## amorphous HfO2 with 6.7 OH per nm², carrying the product of O-H* + Ru(cymene)(chd) → O-Ru(cymene)(chd·H)*, H2 adsorbed, 1.19 nm² cell
rev-vdW-DF2//r2SCAN+rVV10 results
remark: not checked against measurements; one patch of a glass that a learned potential made
adsorption energy of the intact molecule, negative when bound: -0.11 eV

## methylated amorphous SiO2 with 2.8 Si-CH3/nm² and 1.4 OH/nm² (model of SiOCH), reaction OH* + PhPO3H2 → C6H6O3P* + H2O (PhPO3H2 = phenylphosphonic acid), 1.45 nm² supercell
optB88-vdW//r2SCAN+rVV10 results
remark: not checked against measurements; one patch of a glass that a learned potential made; the slab may have a lower form
final-state energy with products adsorbed, relative to reactants at infinite separation: -0.94 eV
reaction energy from the separated reactants to the separated products: -0.44 eV
E(separated products) − E(separated reactants), with the surface annealed: -0.63 eV
product desorption energy: 0.50 eV

## W (110), bare, reaction AlEt3 → AlEt2* + Et* (AlEt3 = triethylaluminium) at a full inhibitor layer of aniline (bound by aniline → C6H6N* + ½ H2; 2.7 per nm²), less one molecule per cell,, surface cell area 1.48 nm², p = 10 Pa
transition-state theory on optB88-vdW//r2SCAN+rVV10 results
remark: not checked against measurements; the product can fall back, so it assumes a further step that takes 1 s; with estimated vibrations
log10(r_net / s⁻¹) per site at 150 °C, competing reactions neglected: 2.2
log10(r_net / s⁻¹) per site at 250 °C, competing reactions neglected: 1.8
log10(r_net / s⁻¹) per site at 350 °C, competing reactions neglected: -0.1

## Ru (0001), bare, reaction MeSO3H → O3SMe* + H* (by O-H scission; MeSO3H = methanesulfonic acid), 1.01 nm² supercell
r2SCAN+rVV10 results
remark: this method missed its lab check on barriers
transition-state energy relative to the separated reactants: -1.07 eV

## bare TiN(100), reaction TiBr4 → TiBr3* + Br*, 1.16 nm² cell
RPBE//r2SCAN+rVV10 results
remark: not checked against measurements
final-state energy with products adsorbed, relative to reactants at infinite separation: -1.20 eV